First-principles data

r²SCAN gives a Sb_Ga center in cubic GaSb (charge 0, atom: Sb with 4 Sb at 2.90 to 2.93 Å, part of the defect) a ground-state q_Bader(Sb) of 0.17 e and a defect-induced change in the Bader charge on antimony of 0.48 e.
r²SCAN predicts that Sb migration by the vacancy mechanism in TiC (Fm-3m) (on C's site, paired with a vacancy of C) has a Q_Bader(Sb), lowest-energy state of -0.71 e, a local magnetic moment on Sb in the most stable configuration of 0 μ_B, a ΔV_rel (ground state) of 21.1 Å³, a minimum Sb-Ti distance in the ground state of 2.41 Å and a minimum Sb-C distance in the ground state of 3.04 Å.
r²SCAN gives a Sb_Mo center in cubic Mo₃Al (Pm3̄n, no. 223) a Bader charge on Sb of -0.77 e, a local magnetic moment on Sb of 0 μ_B, an Ω_rel of 6.9 Å³, a closest Sb-Mo contact of 2.58 Å and a closest Sb-Al contact of 2.83 Å.
r²SCAN predicts that Sb migration by the vacancy mechanism in NbAl3 (I4/mmm) (on Al's site, paired with a vacancy of Al) has a Q_Bader(Sb), lowest-energy state of -1.38 e, a local magnetic moment on Sb in the most stable configuration of 0 μ_B, a ΔV_rel (ground state) of 2.7 Å³, a minimum Sb-Al distance in the ground state of 2.76 Å and a minimum Sb-Nb distance in the ground state of 2.84 Å.
r²SCAN gives substitutional Sb on the Nb site in amorphous NbN (mean of the per-site values) (remark: a learned potential made the glass) a Bader charge on the Sb atom of 0.39 e, a volume enclosed by the zero-flux surfaces around Sb of 19.1 Å³, a Sb magnetic moment of 0 μ_B and a distance from Sb to its nearest neighbor of 2.25 Å.
r²SCAN predicts that an As_Ge-Sb_Ge pair in Ge-I (at the measured lattice, charge 0, atom: Sb with 3 Ge at 2.62 to 2.63 Å, part of the defect) has a ground-state q_Bader(Sb) of 0.05 e.
r²SCAN gives antimony diffusing by the vacancy mechanism in cubic TaC (Fm3̄m, no. 225) (Ta-site substitutional–vacancy pair, vacancy also on the Ta site) a Bader atomic charge of antimony in the transition-state configuration of 1.63 e, a m_Sb at the TS of 0 μ_B, a transition-state relaxation volume of 11.2 Å³, a minimum Sb-C distance at the transition state of 2.08 Å and a minimum Sb-Ta distance at the transition state of 2.58 Å.
r²SCAN gives an added Sb atom in a-W₆₄B₂₀N₁₆ (relaxed from the largest voids, site-averaged) (remark: a learned potential made the glass) a QTAIM charge of Sb at the saddle point of the hop with the smallest migration barrier of -0.10 e, a volume assigned to antimony by Bader partitioning at the transition state of the lowest-activation-energy hop of 21.0 Å³, a Sb magnetic moment at the saddle point of the easiest hop of 0 μ_B and a nearest-neighbor distance of Sb at the saddle point of the lowest-barrier hop of 2.40 Å.